## LiYb3Cd2 in P-3m1
r2SCAN results
electrons per atom (filled shells, Yb 5d): 2.0
band centre from the Fermi level (filled shells, Yb 5d): -1.69 eV
electrons per atom (filled shells, Yb 4f): 13.8
band centre from the Fermi level (filled shells, Yb 4f): -0.35 eV
electrons per atom (filled shells, Cd 4d): 9.9
band centre from the Fermi level (filled shells, Cd 4d): -8.94 eV

## triclinic indium vanadium oxide InV₂O₆ in P1̄, no. 2
r2SCAN+U results
electrons per atom (filled shells, O 2p): 4.8
band centre from the valence band top (filled shells, O 2p): -4.07 eV

## orthorhombic lead copper scandium sulfide PbCuScS₃ in Cmcm, no. 63
r2SCAN results
electrons per atom (filled shells, S 3p): 4.8
band centre from the valence band top (filled shells, S 3p): -3.12 eV

## triclinic C₁₄H₁₄O₃ in P1̄, no. 2
r2SCAN+rVV10 results
electrons per atom (filled shells, C 2p): 2.7
band centre from the valence band top (filled shells, C 2p): -5.28 eV
electrons per atom (filled shells, H 1s): 0.6
band centre from the valence band top (filled shells, H 1s): -5.83 eV
electrons per atom (filled shells, O 2p): 4.6
band centre from the valence band top (filled shells, O 2p): -5.11 eV

## tetragonal intermetallic Ni₆ZnGa in P4/mmm, no. 123
r2SCAN results
electrons per atom (filled shells, Ga 4p): 2.6
band centre from the Fermi level (filled shells, Ga 4p): -4.34 eV

## TlNpVO6 in C2
r2SCAN+U results
electrons per atom (filled shells, Tl 6s): 1.9
band centre from the valence band top (filled shells, Tl 6s): -2.21 eV
electrons per atom (filled shells, Tl 6p): 0.4
band centre from the valence band top (filled shells, Tl 6p): -2.85 eV
electrons per atom (filled shells, Np 6d): 1.6
band centre from the valence band top (filled shells, Np 6d): -3.45 eV

## trigonal NiScIO₆ in P3̄1c, no. 163
r2SCAN results
electrons per atom (filled shells, Ni 3d): 8.2
band centre from the valence band top (filled shells, Ni 3d): -1.58 eV
electrons per atom (filled shells, Sc 3d): 1.1
band centre from the valence band top (filled shells, Sc 3d): -3.24 eV
electrons per atom (filled shells, I 5p): 1.4
band centre from the valence band top (filled shells, I 5p): -6.75 eV

## hexagonal intermetallic MnAuGa in P6̄m2, no. 187
r2SCAN results
electrons per atom (filled shells, Ga 4p): 2.7
band centre from the Fermi level (filled shells, Ga 4p): -3.73 eV

## Ba2CuPtO6 in P-3m1
r2SCAN+U results
electrons per atom (filled shells, Ba 5p): 5.9
band centre from the Fermi level (filled shells, Ba 5p): -11.26 eV
electrons per atom (filled shells, Cu 3d): 9.0
band centre from the Fermi level (filled shells, Cu 3d): -4.86 eV
electrons per atom (filled shells, Pt 5d): 7.4
band centre from the Fermi level (filled shells, Pt 5d): -4.42 eV

## Ca4Co2NiC5 in C2/m
r2SCAN results
electrons per atom (filled shells, Co 3d): 7.9
band centre from the Fermi level (filled shells, Co 3d): -1.46 eV
electrons per atom (filled shells, Ni 3d): 8.7
band centre from the Fermi level (filled shells, Ni 3d): -1.81 eV
electrons per atom (filled shells, C 2p): 3.5
band centre from the Fermi level (filled shells, C 2p): -4.40 eV

## trigonal potassium chromium molybdenum oxide KCrMo₂O₈ in P3̄m1, no. 164
r2SCAN+U results
electrons per atom (filled shells, K 3p): 6.0
band centre from the valence band top (filled shells, K 3p): -11.67 eV
electrons per atom (filled shells, Cr 3d): 4.0
band centre from the valence band top (filled shells, Cr 3d): -2.21 eV
electrons per atom (filled shells, Mo 4d): 3.4
band centre from the valence band top (filled shells, Mo 4d): -4.45 eV

## trigonal indium zirconium telluride InZrTe₂ in P3̄m1, no. 164
r2SCAN+rVV10 results
electrons per atom (filled shells, In 5s): 1.8
band centre from the Fermi level (filled shells, In 5s): -4.23 eV
electrons per atom (filled shells, In 5p): 1.2
electrons per atom (filled shells, Zr 4d): 3.0
band centre from the Fermi level (filled shells, Zr 4d): -2.80 eV
electrons per atom (filled shells, Te 5s): 1.7

## orthorhombic rhodium platinum germanide RhPt₆Ge in Fmmm, no. 69
r2SCAN results
electrons per atom (filled shells, Ge 4p): 2.7
band centre from the Fermi level (filled shells, Ge 4p): -5.14 eV

## half-Heusler ZrCoSb in F4̄3m, no. 216
r2SCAN results
electrons per atom (filled shells, Sb 5p): 3.7
band centre from the valence band top (filled shells, Sb 5p): -3.29 eV

## triclinic intermetallic Cu₅Ga₄ in P1̄, no. 2
r2SCAN results
electrons per atom (filled shells, Cu 3d): 9.7
band centre from the Fermi level (filled shells, Cu 3d): -3.70 eV
electrons per atom (filled shells, Ga 4s): 1.2
band centre from the Fermi level (filled shells, Ga 4s): -7.09 eV
electrons per atom (filled shells, Ga 4p): 2.6
band centre from the Fermi level (filled shells, Ga 4p): -4.53 eV

## InRhO₃ perovskite
r2SCAN results
electrons per atom (filled shells, In 5s): 0.6
band centre from the valence band top (filled shells, In 5s): -6.19 eV
electrons per atom (filled shells, In 5p): 0.7
band centre from the valence band top (filled shells, In 5p): -5.21 eV
electrons per atom (filled shells, Rh 4d): 7.3
band centre from the valence band top (filled shells, Rh 4d): -2.56 eV